Computed values

crystal; symmetry; case; theory; remark; result
NbPt12Zn3; P4/mmm, no. 123; Al_Pt defect (site 1 of 5), substituted fraction x = 1/24; DFT-r2SCAN; -; "cell parameter a 3.942 Å; unit-cell edge length c 15.45 Å; average nearest-neighbor distance at the 12-coordinate dopant site 2.741 Å; volumetric strain based on volume per atom 0.098 %"
h-yttrium indium oxide; -; Ba_Y defect (site 2 of 2), substituted fraction x = 1/6; DFT-r2SCAN; -; "cell parameter a 6.385 Å; unit-cell edge length c 12.37 Å; average nearest-neighbor distance at the 7-coordinate dopant site 2.668 Å; volumetric strain based on volume per atom 3.618 %"
BaAu2In; R-3m, no. 166; -; DFT-r2SCAN; -; "cell parameter a 4.791 Å; unit-cell edge length c 16.78 Å"
chalcopyrite silver aluminum disulfide; -; Na_Al defect, substituted fraction x = 1/8; DFT-r2SCAN; -; "cell parameter a 5.707 Å; unit-cell edge length c 10.66 Å; average nearest-neighbor distance at the 4-coordinate dopant site 2.611 Å; volumetric strain based on volume per atom 2.262 %"
Y2ZnO4; C2/m; Lu substituting for Y (site 2 of 2), 1 in 8; DFT-HSE06; -; "cell parameter a 13.36 Å; b 3.523 Å; unit-cell edge length c 9.709 Å; average nearest-neighbor distance at the 7-coordinate dopant site 2.320 Å; volumetric strain based on volume per atom -0.595 %"
PdCu6; P4/mmm; -; DFT-r2SCAN; -; "cell parameter a 3.683 Å; unit-cell edge length c 6.698 Å; ρ 8.913 g/cm³; mean distance to the closest neighbouring atom 2.450 Å; average distance between Cu and its 8 nearest neighbours 2.526 Å"
ordered Mg0.25Cd0.625Hg0.125Te; Cm, no. 8; -; DFT-r2SCAN; -; "cell parameter a 16.02 Å; b 9.240 Å; unit-cell edge length c 8.005 Å; ∠(a, c) of the conventional cell 109.5 degrees"
Nb6C3N; R3, no. 146; Ge_C defect (site 1 of 3), substituted fraction x = 1/12; DFT-r2SCAN; -; "cell parameter a 5.491 Å; unit-cell edge length c 15.22 Å; average nearest-neighbor distance at the 6-coordinate dopant site 2.449 Å; volumetric strain based on volume per atom 2.962 %"
ZnB2C8N8; -; sheet; DFT-HSE06; -; "cell parameter a 7.448 Å; thickness between the outermost atoms 9.961 Å"
Ba2FeTaO6; Fm-3m; -; DFT-r2SCAN; not the ground state; cell parameter a 8.116 Å
wurtzite BP; P63mc; -; DFT-r2SCAN; -; "cell parameter a 3.191 Å; unit-cell edge length c 5.295 Å"
MgPb3Se2Te2; R3m, no. 160; -; DFT-r2SCAN; -; "cell parameter a 4.370 Å; unit-cell edge length c 43.44 Å"
WCr3; -; (110) film, about 8 Å thick; DFT-PBEsol; -; "cell parameter a 4.120 Å; b 5.827 Å; mean distance to the closest neighbouring atom 2.426 Å; thickness between the outermost atoms 6.232 Å"
CaTa2O6 (calcium metatantalate); C2/m, no. 12; -; DFT-HSE06; -; "cell parameter a 9.982 Å; b 3.821 Å; unit-cell edge length c 7.266 Å"
BaZnIn3; I4mm, no. 107; -; DFT-r2SCAN; -; "cell parameter a 4.780 Å; unit-cell edge length c 12.00 Å"
ordered In0.25Ga0.25Al0.5N; Amm2, no. 38; -; DFT-r2SCAN; -; "cell parameter a 3.217 Å; b 6.462 Å; unit-cell edge length c 9.132 Å"